First-principles data

PBE run on LiNbO2 (P-6m2) (remark: doubtful: it includes the strain energy of another functional's geometry) finished: configurational energy (P63/mmc ordering taken as zero) = 560.2 meV/atom
WC run on RhCo (P3m1), P3m1 order with 12% unlike pairs (remark: doubtful: it includes the strain energy of another functional's geometry) finished: configurational energy (P63/mmc ordering taken as zero) = -1.943 meV/atom
revPBE run on NaNbO2 (P-3m1, trigonal) (remark: doubtful: it includes the strain energy of another functional's geometry) finished: configurational energy (P63/mmc ordering taken as zero) = 569.3 meV/atom
r²SCAN run on CrN2W (P-3m1, trigonal) (remark: doubtful: it includes the strain energy of another functional's geometry) finished: configurational energy (P63/mmc ordering taken as zero) = 73.14 meV/atom
LAK run on ordered Na0.5Li0.5Se (P-3m1, trigonal) (remark: doubtful: it includes the strain energy of another functional's geometry) finished: configurational energy (P63/mmc ordering taken as zero) = -14.46 meV/atom
PBE run on N3NbTa2 (P-3m1, trigonal) (remark: doubtful: it includes the strain energy of another functional's geometry) finished: configurational energy (P63/mmc ordering taken as zero) = 0.045 meV/atom